DFT results

1. amorphous Al2O3/amorphous InGaZnO4 heterostructure, added F atom (bonded to 2 Al at 1.89 to 1.91 Å with an angle of 135°; 0.7 Å into the amorphous Al2O3 from the interface) at an O vacancy with added F (charge +1; 0.7 Å into the amorphous Al2O3 from the interface) in a stack: r2SCAN ΔSCF on HSE06 geometries (remark: atoms' shifts narrowly missed their lab check; one small model of the interface; includes a wider rearrangement of the stack) core-level F 1s binding energy (on a scale that puts the mean O 1s line of the amorphous Al2O3 at 531 eV, calibrated to one measured line of each element) 686.03 eV
2. HfO2(001) (monoclinic, clean surface), F atom (bonded to 2 Hf of the surface; F-surface Hf 2.11 to 2.12 Å) of reacted hexafluorobutadiene (split into C4F4 (on Hf and O) and 2 × F (on Hf)), adsorption density 0.95 nm⁻²: PBEsol ΔSCF on r2SCAN+rVV10 geometries (remark: its lab check passed, but had no case like this; the surface is metastable, as it has a lower form; other products may be lower) F 1s binding energy (referenced to the vacuum level of the adsorbate-free surface, calibrated to one measured line) 690.72 eV
3. AlN(0001), with three F for every four top Al atoms, F atom (bonded to 2 Al of the surface) of reacted CF2 (split into C (on Al and N) and 2 × F (on Al)), coverage 1.00 per nm²: PBEsol ΔSCF on r2SCAN+rVV10 geometries (remark: its lab check passed, but had no case like this; the slab has an unscreened polarization field; the slab's own field lowers the top's lines by roughly 0.55 eV against the substrate's; other products may be lower) F 1s binding energy (referenced to the vacuum level of the adsorbate-free surface, calibrated to one measured line) 693.76 eV
4. Si2N2O-on-silicon system with (001) substrate orientation, added F atom (bonded to 1 Si at 1.61 Å; 0.5 Å into the amorphous Si2N2O from the interface) at a Si dangling bond (backed by three Si) with added F (charge 0; 0.3 Å into the Si from the interface) in a stack: HSE06 ΔSCF (remark: atoms' shifts narrowly missed their lab check; one small model of the interface) F 1s BE (vs. Si VBM, calibrated to one measured peak) 685.06 eV